TlBi2CuS4 (Cmc2_1) by PET-MAD corrected by r²SCAN, by classical dynamics (remark: an upper limit) -> log₁₀ D*_Cu (600 K, perfect crystal, value or upper limit) -8.00 log₁₀ of cm²/s, log₁₀ Cu-ion conductivity (or upper bound) of the defect-free crystal at 600 K from MD with a DFT-corrected potential -3.83 S/cm
Rb2Cu9S6 (P2) by PET-MAD corrected by r²SCAN, by classical dynamics (remark: an upper limit) -> log₁₀ D*_Cu (600 K, perfect crystal, value or upper limit) -6.26 log₁₀ of cm²/s
TlCu4Se3 (Pnnm), element: Cu, temperature: 600, vacancies: 0 by PET-MAD corrected by r²SCAN, by classical dynamics -> log₁₀ D*_Cu (600 K, perfect crystal, value or upper limit) -5.99 log₁₀ of cm²/s, activation energy of copper self-diffusion in the defect-free crystal from molecular dynamics with a DFT-corrected interatomic potential 0.33 eV
Cu8Sn2S9 (P1), element: Cu, temperature: 600, vacancies: 0 by PET-MAD corrected by r²SCAN, by classical dynamics -> log₁₀ D*_Cu (600 K, perfect crystal, value or upper limit) -5.92 log₁₀ of cm²/s, activation energy of copper self-diffusion in the defect-free crystal from molecular dynamics with a DFT-corrected interatomic potential 0.21 eV